[RPBE] niobium cluster containing 4 atoms, supported on silver(111), lowest-energy structure found, unreacted with the surface (remark: the same calculation in r2SCAN+rVV10 missed its lab check): binding energy per atom against isolated adatoms (positive if bound) = 2.26 eV, energy to detach one atom as an isolated adatom = 3.09 eV, energy per atom relative to the bulk metal = 1.97 eV, binding energy per atom against free atoms (positive if bound) = 4.41 eV, energy to split into adsorbed clusters of 2 and 2 atoms = 2.65 eV